Computed values

formula, symmetry, case, theory, volume [Å³ per atom]
ordered Hg0.8Mg0.2S0.8Te0.2, "Imm2, orthorhombic", -, DFT-LDA, 26
RbAgAlF6, C2, -, DFT (PBEsol), 17
Pt3Li2, "P-3m1, trigonal", -, PET-MAD-S 1.6 (machine-learned potential), 14
Hf2WIn, "P4/mmm, tetragonal", -, AM05, 20
ScTiAl6, "P-6m2, hexagonal", -, DFT (PBEsol), 16
ordered Hf0.5Zr0.5As0.5P0.5, "R3m, rhombohedral", -, PET-OMat-S (machine-learned potential), 19
Al5AgS8, F-43m, -, PET-MAD-S 1.6 (machine-learned potential), 18
ordered In0.2Ga0.8Sb, "R3m, rhombohedral", at a pressure of 6 GPa, HSE06 hybrid DFT, 27
Sc2InGa3N6, "Pm, monoclinic", -, DFT (PBEsol), 11
RuGa2Al6, P-62m, -, HSE06 hybrid DFT, 16
Mn2FePb, P4/mmm, -, SevenNet-0 (machine-learned potential), 16
Al2Sn2Se3S, Fmm2, -, HSE06 hybrid DFT, 26
TbSc4, "Fmmm, orthorhombic", -, DFT (PBEsol), 24
Ba3B2Hf3O12, "P-62m, hexagonal", -, DFT (PBEsol), 14
CsNbF3, "Pm-3m, cubic", -, SevenNet-l3i5 (machine-learned potential), 18
K2GaH5, "P4/mmm, tetragonal", -, DFT (PBEsol), 15